Computed values

## Zr3Mn2Pd in P4/mmm
r2SCAN results
volume: 17 Å³ per atom

## CdSe (cadmium selenide) in R3m, on the lattice of CdS
r2SCAN results
computed smallest direct gap: 1.391 eV
measured: unstrained CdSe (P63mc): band gap = 1.74 eV (300 K)

## ZrIrPdAl in F-43m
r2SCAN+D3(BJ)-ATM results
formation energy: -0.9 eV per atom

## InAl2P3 in Cc
r2SCAN results
static dielectric constant: 10

## ScB3N4 in Pm
r2SCAN results
lowest optical phonon at the zone centre (negative if imaginary): -115.4 cm⁻¹

## B3N2P in I-4m2
PBEsol results
static dielectric constant: 10

## CV2 in P-3m1, +3% uniaxial strain along [0001], other dimensions held
HSE12 results
lowest optical phonon at the zone centre (negative if imaginary): 167.6 cm⁻¹

## CsBaP in P4/nmm
DD-r2SCANH results
computed smallest direct gap: 2.050 eV